orthorhombic lanthanum titanium trioxide [#62] by rev-vdW-DF2 => N(E) within ~0.4 eV of EF 0.459 states/eV per atom
TiMoMn4 [#216], neutral Ti_Mo, supercell of 24 atoms by GGA-PBEsol => N(E) within ~0.4 eV of EF 1.434 states/eV per atom
Y2GeCl2, neutral v_Y in a sheet, supercell of 45 atoms by GGA-PBEsol => N(E) within ~0.4 eV of EF 0.253 states/eV per atom
CaZn2Ga3 [#191], Au_Zn, 1 out of 12 by HSE03 => N(E) within ~0.4 eV of EF 0.305 states/eV per atom
Mo4N3 [Imm2], O substituting for N (site 2 of 2), 6.67% O by r2SCAN+D3(BJ) => N(E) within ~0.4 eV of EF 0.426 states/eV per atom
Ti3SiCN [#164], neutral v_C, supercell of 48 atoms by HSE => N(E) within ~0.4 eV of EF 0.295 states/eV per atom
SrPdPO5 [C2/c] by r2SCAN+rVV10 (remark: doubtful: a missing or small moment may come from starting with too little spin, or none) => N(E) within ~0.4 eV of EF 0.440 states/eV per atom
V11Ir [C2/m] by r2SCAN+SOC => N(E) within ~0.4 eV of EF 1.208 states/eV per atom
YNi2Zn3 [#191] by GGA-PBEsol => N(E) within ~0.4 eV of EF 0.595 states/eV per atom
SrNi2Sb2 [#129] by r²SCAN => N(E) within ~0.4 eV of EF 0.569 states/eV per atom
Hf6In2N [#225] by r²SCAN => N(E) within ~0.4 eV of EF 0.757 states/eV per atom
ScRh4 [#12], Lu_Sc, 1 out of 6 by mBEEF => N(E) within ~0.4 eV of EF 0.925 states/eV per atom
Mg3Y3PdCuGa [#174], Cd_Cu, 16.7% Cd substitution by r²SCAN => N(E) within ~0.4 eV of EF 0.670 states/eV per atom
ZrMo2VS8 [#25], As_S (next to 2 Mo and 1 V), 1 out of 16 by optB88-vdW => N(E) within ~0.4 eV of EF 0.602 states/eV per atom
Ta2Pd9Au [#123], neutral v_Pd (site 1 of 4), supercell of 24 atoms by r²SCAN => N(E) within ~0.4 eV of EF 0.270 states/eV per atom
TaNb3Ru12 [#229] by DFT-LDA => N(E) within ~0.4 eV of EF 1.119 states/eV per atom
Ti2ZnN MAX phase, Co_Zn, 1 out of 8 by HSE => N(E) within ~0.4 eV of EF 0.352 states/eV per atom, electron spin polarization in an energy window around EF 1.05 %, M_tot per cell 2.132 Bohr magnetons, largest single-site spin moment (m_max) 2.373 Bohr magnetons
WAlC2 [P3m1] by r2SCAN+rVV10 => N(E) within ~0.4 eV of EF 0.359 states/eV per atom
HfTi2N3 [#129], neutral Ti_Hf, supercell of 48 atoms by HSE => N(E) within ~0.4 eV of EF 0.320 states/eV per atom
Cu6As2PS7 [#9], intermediate defect pair by HSE (remark: doubtful: the run may have ended in a false, metastable or unconverged electronic or spin state) => N(E) within ~0.4 eV of EF 0.258 states/eV per atom
Zr6FeSb2 [#157], Sc_Zr (14-fold site), 1 out of 18 by MS-PBEl => N(E) within ~0.4 eV of EF 0.952 states/eV per atom
MgLaPtGe2 [#119], Co_Pt, 1 out of 5 by r2SCAN+rVV10 => N(E) within ~0.4 eV of EF 0.319 states/eV per atom
Ti3Mo2Ni [P4/mmm], neutral Mo vacancy, 24-atom cell by HSE => N(E) within ~0.4 eV of EF 0.799 states/eV per atom
BaMg11Zn [#12], neutral v_Ba, supercell of 52 atoms by r²SCAN => N(E) within ~0.4 eV of EF 0.437 states/eV per atom
Au8CuGe2 [C2/m], neutral Cu-on-Ge antisite, 33-atom cell by GGA-PBEsol => N(E) within ~0.4 eV of EF 0.296 states/eV per atom
Fe6SiGe2 [#157], neutral v_Fe (4-fold site), supercell of 27 atoms by GGA-PBEsol => N(E) within ~0.4 eV of EF 0.777 states/eV per atom, electron spin polarization in an energy window around EF -57.84 %, M_tot per cell 34.09 Bohr magnetons, largest single-site spin moment (m_max) 2.355 Bohr magnetons
MgNiF5 [#15] by GGA-PBEsol (remark: not the ground state) => N(E) within ~0.4 eV of EF 0.266 states/eV per atom, electron spin polarization in an energy window around EF 73.68 %, largest single-site spin moment (m_max) 0.811 Bohr magnetons
Zr3In2Al [P4/mmm] by r2SCAN+SOC => N(E) within ~0.4 eV of EF 0.632 states/eV per atom
Zr5N5O2 [#12], neutral v_N (4-fold site), supercell of 36 atoms by optPBE-vdW => N(E) within ~0.4 eV of EF 0.172 states/eV per atom
PdAl2 [#225], Mo_Al, 1 out of 32 by optB88-vdW => N(E) within ~0.4 eV of EF 0.404 states/eV per atom
TaIr5Al4 [#123], Ti_Ta, 1 out of 4 by HISS (remark: doubtful) => N(E) within ~0.4 eV of EF 0.148 states/eV per atom
Y3Pt8Cu [#1], neutral v_Pt (site 4 of 4), supercell of 36 atoms by MS-B86bl => N(E) within ~0.4 eV of EF 0.592 states/eV per atom